{"compound": "orthorhombic GdCuSnSe2S", "space_group": "Cmcm", "method": "DFT-r2SCAN", "magnitude of the Gd spin magnetic moment with spin-orbit coupling [μ_B]": 6.94}
{"compound": "triclinic Ba4YFe3O12", "space_group": "P-1", "method": "r²SCAN+U", "elastic constant C11 [GPa]": 191, "elastic constant C12 [GPa]": 67.3, "elastic constant C13 [GPa]": 65.7, "elastic constant C22 [GPa]": 177, "elastic constant C23 [GPa]": 67.6, "elastic constant C33 [GPa]": 213}
{"compound": "Pd2Te3", "space_group": "R-3m", "method": "r²SCAN+rVV10", "Fermi-level density of states [per eV per atom]": 0.51}
{"compound": "tetragonal MgPt6Sn", "space_group": "P4/mmm", "method": "DFT-r2SCAN", "Fermi-level density of states [per eV per atom]": 0.74}
{"compound": "cubic Hf3NiAl2C", "space_group": "Fd-3m", "method": "DFT-r2SCAN", "volume [A^3/atom]": 15.3}
{"compound": "orthorhombic WNi2Ir", "space_group": "Pmmn", "method": "DFT-r2SCAN", "free-carrier plasma energy without interband screening [eV]": 3.79, "smallest principal value of unscreened ħω_p [eV]": 2.84, "position of the lowest plasmon resonance [eV]": 15.60, "fraction of incident sunlight absorbed by an opaque specimen [%]": 37, "luminous transmittance T_lum for a 10 nm thin film [%]": 10, "hyperbolic spectral bandwidth Δ(ħω) [eV]": 0.00}
{"compound": "tetragonal Nb4SiB", "space_group": "P4/mcc", "method": "DFT-r2SCAN", "PDOS(EF) of niobium 4d orbitals per eV per atom of Nb": 0.58, "PDOS(EF) of silicon 3p orbitals per eV per atom of Si": 0.067, "PDOS(EF) of boron 2p orbitals per eV per atom of B": 0.089}
{"compound": "rhombohedral BaAl2Sb2", "space_group": "R-3m", "method": "r²SCAN+rVV10", "real relative permittivity (n² − k²) at 633 nm": 16, "imaginary part of the dielectric function at 633 nm": 7.6}
{"compound": "trigonal CsPu(AsO4)2", "space_group": "P-3", "method": "r²SCAN+U", "modulus of the arsenic nuclear quadrupole coupling e²Qq/h [MHz]": 88.0, "max. NQR freq. (As) [MHz]": 44.0}
{"compound": "orthorhombic Pb3O2Br2", "space_group": "Pnma", "method": "r²SCAN+rVV10", "nearest-neighbour Pb–O distance [Å]": 2.24, "nearest-neighbour Pb–Br distance [Å]": 3.05}
{"compound": "W5Si3-type Cr5Si3", "method": "DFT-r2SCAN", "bulk modulus B0 [GPa]": 140}
{"compound": "trigonal Cs3Zn2PaO6", "space_group": "P-3m1", "method": "r²SCAN shifted to the HSE06 gap", "direct-transition absorption onset at α = 1 × 10⁴ cm⁻¹ [eV]": 4.34, "calculated absorption edge offset above Eg [eV]": 0.73, "direct-transition absorption onset at α = 10 × 10⁴ cm⁻¹ [eV]": 5.09, "direct contribution to the absorption coefficient at 589 nm [per μm]": 0.00, "photovoltaic efficiency limit of a 0.5 μm film from direct optical transitions [%]": 0.0}
{"compound": "triclinic C4H16B2N2", "space_group": "P-1", "method": "r²SCAN+rVV10", "nearest-neighbour C–H distance [Å]": 1.09, "nearest-neighbour H–B distance [Å]": 1.21, "nearest-neighbour C–N distance [Å]": 1.47}
{"compound": "Sc8As3Te4Se", "space_group": "R-3m", "method": "DFT-r2SCAN", "reflectance at 450 nm [%]": 29, "reflectance at 550 nm [%]": 30, "reflectance at 633 nm [%]": 30, "reflectance at 650 nm [%]": 30}
{"compound": "triclinic La2Y3Co", "space_group": "P-1", "method": "DFT-r2SCAN", "Bader volume averaged over La sites [Å3]": 36.7, "Bader volume averaged over Y sites [Å3]": 26.1, "Bader volume averaged over Co sites [Å3]": 32.9}
{"compound": "tetragonal Ca2Ni4GeSi3", "space_group": "P-4m2", "method": "DFT-r2SCAN", "worst-axis ρ0λ [×10⁻¹⁶ Ω m²]": 26.8}
{"compound": "Cu5MnBr12", "space_group": "C2/m", "method": "r²SCAN+U+rVV10 shifted to the HSE06 gap", "calculated absorption edge offset above Eg [eV]": 0.00, "direct-transition absorption onset at α = 10 × 10⁴ cm⁻¹ [eV]": 1.72, "photovoltaic efficiency limit of a 0.5 μm film from direct optical transitions [%]": 30.1}
{"compound": "triclinic Mn3Cr2Ti(PO4)6", "space_group": "P1", "method": "DFT-HSE06", "calculated bandgap energy [eV]": 1.37}
{"compound": "monoclinic Sc5Cu", "space_group": "C2/m", "method": "DFT-r2SCAN", "Fermi-level density of states [per eV per atom]": 0.98}
{"compound": "orthorhombic BaYAl", "space_group": "Cmcm", "method": "r²SCAN+rVV10", "Bader volume averaged over Ba sites [Å3]": 49.8, "Bader volume averaged over Y sites [Å3]": 28.7, "Bader volume averaged over Al sites [Å3]": 34.2}
{"compound": "monoclinic SrCaS6", "space_group": "C2", "method": "r²SCAN shifted to the HSE06 gap", "calculated absorption edge offset above Eg [eV]": 0.36, "direct-transition absorption onset at α = 10 × 10⁴ cm⁻¹ [eV]": 3.24, "direct contribution to the absorption coefficient at 589 nm [per μm]": 0.42, "photovoltaic efficiency limit of a 0.5 μm film from direct optical transitions [%]": 14.7}
{"compound": "monoclinic Sr3PtAu", "space_group": "P21/c", "method": "DFT-r2SCAN", "dNN(Pt–Pt) [Å]": 2.82, "dNN(Au–Au) [Å]": 3.04, "nearest-neighbour Sr–Pt distance [Å]": 3.04}
{"compound": "tetragonal La2Pd3CuP4", "space_group": "P-4m2", "method": "DFT-r2SCAN", "CIE L*": 71, "color coordinate a*": -3, "CIE b*": -2, "C*ab": 4}
{"compound": "monoclinic RbKSi2O5", "space_group": "P21/c", "method": "DFT-r2SCAN", "heat of formation [eV atom⁻¹]": -2.73}